[DFT (r2SCAN)] Sm3Sc2Pt3 (space group P6_3/mcm), (10-12)-oriented surface: surface energy = 1.1 J/m2
[DFT (r2SCAN)] Mn4Ni9Cd8 (space group P4/m): net moment = 0.9 μB/atom
[DFT (r2SCAN)] Ni3Te (space group Cmcm): energy of formation = 0.0 eV/atom
[r2SCAN+rVV10] CsGaGe4Se10 (space group I-4): energy of formation = -0.5 eV/atom
[hybrid DFT (HSE06)] PaS2I (space group Cmcm): computed band gap = 0.8 eV
[DFT (r2SCAN)] Li2MgGe (space group F-43m): net moment = 0.0 μB/atom
[DFT (r2SCAN)] Y4Mg3Si2 (space group P2/m), (001)-oriented surface: work function = 3.5 eV
[DFT (r2SCAN)] Fe2TiAl (space group Fm-3m), (311) surface: work function = 3.7 eV